{"formula": "Mg3AuGa3Ge2", "sg": "P-62m", "xc": "DFT-PBEsol", "lowest optical phonon frequency at Γ (imaginary shown as negative) [cm^-1]": 60.41, "basal-plane ρ_e-ph at 300 K [micro-ohm cm]": 25.06, "phonon resistivity ρ_ph parallel to c at T = 300 K [micro-ohm cm]": 17.55, "electron-phonon interaction constant lambda": 0.509, "electronic mean free path ℓ at 300 K [nm]": 8.164}
{"formula": "Mg4IrCuSn2 intermetallic", "sg": "P-6m2", "xc": "DFT-PBEsol", "lowest optical phonon frequency at Γ (imaginary shown as negative) [cm^-1]": 61.72}
{"formula": "platinum nickel silicide (PtNi2Si4)", "sg": "R-3m", "case": "P = 3 GPa", "xc": "MACE-MPA-0 (machine-learned potential)", "lowest optical phonon frequency at Γ (imaginary shown as negative) [cm^-1]": 81.16}
{"formula": "zinc-blende CdS", "sg": "F-43m", "case": "+3% shear strain between [110] and [001]", "xc": "DFT-PBEsol", "lowest optical phonon frequency at Γ (imaginary shown as negative) [cm^-1]": 231.8, "isotropic average of the lattice thermal conductivity tensor at 300 K [W/m-K]": 14.63, "mean κ_lat of the monoisotopic crystal at T = 300 K [W/m-K]": 15.39, "experiment": "unstrained CdS (P63mc): thermal conductivity 20 W/(m K) (300 K)"}
{"formula": "SrCaIr2Fe2Si4", "sg": "C222", "xc": "PET-OMat-S (machine-learned potential)", "lowest optical phonon frequency at Γ (imaginary shown as negative) [cm^-1]": 106.5}
{"formula": "Ta5Pt", "sg": "Cmmm", "xc": "MACE-MPA-0 (machine-learned potential)", "lowest optical phonon frequency at Γ (imaginary shown as negative) [cm^-1]": 90.21}
{"formula": "InAlS2", "sg": "Cm", "xc": "DFT (LDA)", "lowest optical phonon frequency at Γ (imaginary shown as negative) [cm^-1]": 33.73}
{"formula": "3R-NbSe2", "sg": "R3m", "xc": "optB88-vdW", "lowest optical phonon frequency at Γ (imaginary shown as negative) [cm^-1]": 124.6}